* GaAl$_6$BN$_8$ [F$\bar{4}$3m]: PET-MAD-S 1.6 (machine-learned potential) heat of formation -1.33 eV/atom
* HfNiP [P-6m2]: r2SCAN heat of formation -1.17 eV/atom
* AuGeSeS$_2$ [C2/m]: HSE06+D3(BJ) heat of formation -0.16 eV/atom
* Ba$_2$PtCuSb$_2$ [P$\bar{6}$m2]: r2SCAN heat of formation -0.97 eV/atom
* SrMgAg2Ga2 [P-3m1]: PET-OMAD-S (machine-learned potential) heat of formation -0.33 eV/atom
* Ga5AlP3Sb3 [P3m1]: LDA (remark: doubtful: it includes the strain energy of another functional's geometry) heat of formation -0.22 eV/atom
* HfV$_2$Pd$_2$ [Cmcm]: BLYP (remark: doubtful: it includes the strain energy of another functional's geometry) heat of formation -0.26 eV/atom
* Hg$_3$BeSeTe$_3$ [Pmm2]: LDA (remark: doubtful: it includes the strain energy of another functional's geometry) heat of formation -0.19 eV/atom
* LiAl$_3$As$_2$Se$_2$ [P$\bar{4}$m2]: PBEsol heat of formation -0.73 eV/atom
* FeNi4Ge3 [P4/mmm]: r2SCAN heat of formation -0.01 eV/atom
* CuZnI₃Br [P1, no. 1]: HSE06+D3(BJ) heat of formation -0.65 eV/atom
* Sc$_2$AgAl [Cmcm]: PBEsol heat of formation -0.39 eV/atom
* Cd$_5$ZnSe$_2$Te$_4$ [P3m1]: PBEsol heat of formation -0.43 eV/atom
* MgCdO2 [R-3m]: r2SCAN heat of formation -2.09 eV/atom
* HfZr$_2$CN$_2$ [Imm2]: r²SCAN+rVV10 heat of formation -1.76 eV/atom
* Ru$_2$Ni [P$\bar{6}$2m]: MACE-MPA-0 (machine-learned potential) heat of formation 0.11 eV/atom
* PdPt$_4$Ag$_4$ [I4/mmm]: MACE-MPA-0 (machine-learned potential) heat of formation 0.03 eV/atom
* BePb$_4$SSe$_4$ [R3m]: HSE06 heat of formation -0.44 eV/atom
* TaNi$_2$Si$_2$ [I4/mmm]: MS-PBEl heat of formation -0.46 eV/atom
* MgHg$_2$Cl$_6$ [C2/m]: rVV10 heat of formation -1.17 eV/atom
* AuZnIn [F$\bar{4}$3m]: HSE06 heat of formation -0.20 eV/atom
* ZrWNb$_2$N$_4$ [P3m1]: OFR2 heat of formation -1.20 eV/atom
* HgZn$_3$STe$_3$ [R3m]: LDA (remark: doubtful: it includes the strain energy of another functional's geometry) heat of formation -0.35 eV/atom
* TlCu$_3$O$_2$ [P$\bar{3}$m1]: LAK (remark: doubtful: it includes the strain energy of another functional's geometry) heat of formation -0.67 eV/atom
* Mg$_2$CuIn [Cmmm]: r2SCAN heat of formation 0.00 eV/atom
* MgScCu [Cmcm]: PBEsol heat of formation -0.16 eV/atom
* HfTaCoNi [Amm2]: rev-vdW-DF2 heat of formation -0.38 eV/atom
* Y$_3$C$_2$ [P$\bar{3}$m1]: MS-B86bl heat of formation -0.38 eV/atom
* InGa$_2$As$_3$ [Imm2]: PBEsol heat of formation -0.26 eV/atom
* MgS$_2$ [Pa$\bar{3}$]: PBEsol heat of formation -1.00 eV/atom
* Rh₄NiIrAl₆ [I4/mmm, no. 139]: HSE06 heat of formation -1.20 eV/atom
* AlAsS$_3$Se [P1]: r²SCAN+D3(BJ) (remark: doubtful: it includes the strain energy of another functional's geometry) heat of formation -0.54 eV/atom